Computed values

We ran PBE on Pb2ZrSnO6 (R3m) (-2.25% uniaxial strain along [0001], other dimensions held) and found that its σ_uniaxial (tensile > 0) is -4.397 GPa.

When beta-Sn₃N₄ (P6₃/m, no. 176) (under uniaxial strain of -4.5% in the [0001] direction) is calculated with PBEsol, the σ_uniaxial (tensile > 0) is -10.88 GPa.

We ran rev-vdW-DF2 on GeGa₄Te₇ (P-3m1, no. 164) (under uniaxial strain of -2% in the [1-100] direction) and found that its σ_uniaxial (tensile > 0) is -0.646 GPa.

We ran PBEsol on Co₅Cu (P-62m, no. 189) (uniaxial ε_[1-100] = +3.6%, ε⊥ = 0) (remark: doubtful) and found that its σ_uniaxial (tensile > 0) is 11.56 GPa.

We ran PBE on stannite Cu₂MnSnS₄ (I-42m, no. 121) (under uniaxial strain of +0.75% in the [100] direction) (remark: doubtful) and found that its σ_uniaxial (tensile > 0) is 0.390 GPa.

We ran r²SCAN on ordered W₀.₇₅Mo₀.₂₅O₃ (I4mm, no. 107) (uniaxial ε_[110] = -2.4%, ε⊥ = 0) and found that its σ_uniaxial (tensile > 0) is -8.458 GPa.

When Co₄AgCu₃ (I4/mmm, no. 139) (under uniaxial strain of +2.4% in the [001] direction) is calculated with PBE (remark: doubtful), the σ_uniaxial (tensile > 0) is 3.056 GPa.

When Ge₂BiGaTe₅ (P3m1, no. 156) (under uniaxial strain of +2% in the [1-100] direction) is calculated with rev-vdW-DF2, the σ_uniaxial (tensile > 0) is 0.476 GPa.